First-principles data

r2SCAN+SOC gives Ni2AuSe3 (space group P-3m1) a density of states within about 0.4 eV of the Fermi energy of 0.342 states/eV per atom.
GGA-PBEsol gives a (100) slab of Nb₃Al₈ (space group C2/m) (9.2-Å-thick slab) a surface energy per unit area of 2.06 J/m^2.
HSE12s predicts that a (010) slab of SrAgAl₂Si (space group Imm2) (10.9-Å-thick slab) has a work function of 3.62 eV.
DFT-LDA predicts that a (101̄0) slab of Mg₆In₂Ga (space group P6̄2m) (13.9-Å-thick slab) (remark: doubtful: the k-mesh, or the interpolation on it, may be too coarse) has a density of states within about 0.2 eV of the Fermi energy of 0.313 states/eV per atom.
GGA-PBEsol predicts that Ti₂CoNiSi₂ (space group Pmc2₁) (remark: without LO-TO splitting) has a highest phonon wavenumber at q = 0 (without LO–TO splitting) of 445 1/cm.
rev-vdW-DF2 predicts that neutral Si_Ge (next to 4 Ge) in Ge₃Si (space group Cmcm) (cell size N_atoms = 32) has a calculated largest eigenvalue gap in the neighborhood of the Fermi level of 0.206 eV and a calculated occupied-unoccupied gap of 0.206 eV.
SevenNet-l3i5 (machine-learned potential) predicts that Ru2IrO6 (space group P-3m1) has an elastic constant C44 of 104.7 GPa, a VRH Poisson's ratio of 0.357, an isotropic aggregate VP of 6.431 km/s, an isotropic aggregate VS of 3.034 km/s and an elastic Debye temperature θD of 477.5 K.
PET-OMat-S (machine-learned potential) predicts that Mn₂Fe₃ (space group C2/m) has a shear modulus (VRH average) of 75.12 GPa, a VRH Young's modulus of 197.2 GPa, a VRH Poisson's ratio of 0.313, an isotropic aggregate VP of 5.796 km/s, an isotropic aggregate VS of 3.026 km/s and an elastic Debye temperature θD of 450.1 K.
r²SCAN predicts that a (100) slab of MnFe₂Ni₃ (space group C2/m) (11.1-Å-thick slab) has a work function of 4.11 eV.
GGA-PBEsol predicts that Mg_Ti (13-fold site) in ZrTi₃Ru₂ (space group P4/mmm) (1-in-12 replacement) has a density of states within about 0.4 eV of the Fermi energy of 0.731 states/eV per atom.
HSEsol predicts that a (101̄0) slab of BaMnP₂S₈ (space group P3̄) (10.0-Å-thick slab) has a calculated band gap Eg of 1.37 eV.
MACE-MPA-0 (machine-learned potential) predicts that neutral Seᵢ in LiHSe (space group Cc) (supercell size: 72 atoms, reference: pure elements) has a ΔEf of 0.69 eV.